First-principles data

According to SCAN+rVV10, Pd2P (Cmc21) (remark: doubtful: it includes the strain energy of another functional's geometry) has a formation energy of -0.5 eV per atom.
At the DFT-LDA level, SrAuBi(11-20) surface (P63mc) (slab thickness = 7.2 Å) shows an ionization energy of 3.6 eV.
According to PET-OMat-S (machine-learned potential), LiFePb2O6 (C2/c) (remark: not the ground state; without LO-TO splitting) has a highest zone-center phonon of 559 cm⁻¹.
At the HSE06 hybrid DFT level, SrMoNiP2(100) surface (I-4m2) (slab thickness = 7.8 Å) shows a calculated band gap of 0.0 eV.
At the WC level, chalcopyrite AgAlS2 (I-42d) shows a calculated widest gap near the Fermi level of 1.810 eV and a calculated gap between filled and empty levels of 1.810 eV. As measured, it has a band gap of 3.13 eV (chalcopyrite).
At the PET-OMAD-S (machine-learned potential) level, a neutral gold vacancy in Zr3Pt2AuAl3 (P31m) (54 atoms per supercell, pure elements as reference) shows a formation energy of 2.5 eV.
At the MACE-MPA-0 (machine-learned potential) level, Ag2Cr2TiSe6 (P-31m) shows a volume of 21 Å³ per atom.
At the HSEsol level, Ca2BiAs(110) surface (P4/mmm) (slab thickness = 7.5 Å) shows a calculated band gap of 0.0 eV.
According to HSE06 hybrid DFT, Ni8InSn2(001) surface (Immm) (slab thickness = 16.4 Å) has a density of states within about 0.2 eV of the Fermi level of 0.492 states/eV per atom.
At the Stillinger-Weber (force field) level, Cd5S2Se3 (C2) shows a volume of 27 Å³ per atom.
At the DFT (PBEsol) level, Ba7Sb4O (C2/m) shows an electron effective mass of 0.94 electron masses.
At the HSE06+D3(BJ) level, a 2D slab of ZrTi2Se6 (C2/m) (2 ML) (remark: doubtful) shows an electron affinity of 5.3 eV.